Calculated properties

## La8As3PSe4 (space group R-3m)
r2SCAN+rVV10 results
spectral extent of optical hyperbolicity: 0.00 eV
mean imaginary dielectric constant ε₂ due to interband transitions at wavelengths of 800 to 2500 nm: 1.0

## Rh5IrAl6 (space group Cmmm)
r²SCAN results
heat of formation: -1.15 eV atom⁻¹